Formula, Symmetry, System, Method, Result
Co3MoO8Te, P21212, -, r2SCAN+U+rVV10, mean atomic volume 12.3 Å³/atom
cadmium zinc oxide (CdZn4O5), I4/mmm, -, DFT-r2SCAN, formation energy per atom -1.29 eV per atom
calcium titanium technetium oxide (Ca2TiTcO6), P21/c, (010)-oriented surface, DFT-r2SCAN, γ_surf 1.42 J/m^2
protactinium molybdenum oxide (PaMo3O10), P6mm, -, r2SCAN+U, B0 147 GPa
lithium zinc beryllium oxide (Li2ZnBe2O4), Cm, -, DFT-r2SCAN, magnetization M 0.00 μ_B/atom
ZrSnSiO6, Cccm, -, r2SCAN+rVV10, magnetization M 0.00 μ_B/atom
gallium titanium sulfide (Ga3TiS6), P-31m, -, r2SCAN+rVV10, modulus of elasticity in shear 25 GPa; Young's modulus E 62 GPa
intermetallic YMgCu4, P63mc, (10-10)-oriented surface, DFT-r2SCAN, electron work function 3.36 eV
HLi3O5Te, P-1, -, DD-RSH-CAM with spin-orbit coupling, calculated bandgap energy 6.90 eV
SrOs2O6, P-31m, -, DFT-r2SCAN, maximum on-site magnetic moment 1.19 μ_B; μ_0M_s 0.00 T; magnetic energy difference ΔE = E_other − EFM (lowest-energy other order) -249 meV per magnetic atom
intermetallic LiBeBi, P63mc, -, r2SCAN+rVV10, crystallographic density Dx 6.80 g/cm³; formation energy ΔEcp relative to the most competing phases 149 meV per atom; atomization energy per atom 2.81 eV per atom
niobium rhodium arsenide (Nb3Rh2As2), P21/m, -, r2SCAN+rVV10, magnetization M 0.00 μ_B/atom
RuAs4, P21/c, no spin, r2SCAN+rVV10, calculated lowest direct bandgap 0.51 eV
Fe4Mo3O15, R3, -, r2SCAN+U, "energy gain of the lowest magnetic state found (collinear or noncollinear) over the trial's own order 10.5 meV per magnetic atom; non-collinear energy gain ΔE at fixed cell and atomic positions 11.3 meV per magnetic atom; noncollinear (NCL) energy gain ΔE vs. the lowest collinear (CL) state 8.4 meV per magnetic atom; stabilisation energy of non-coplanar magnetic order with respect to the lowest-energy planar or collinear order 0.0 meV per magnetic atom; energy gain of the most stable spin configuration, collinear or otherwise, over ferromagnetic alignment 154 meV per magnetic atom"
intermetallic TiCo7, Fm-3m, -, DFT-r2SCAN, B0 192 GPa
AuGa2, Fm-3m, -, DFT-r2SCAN, formation energy per atom -0.22 eV per atom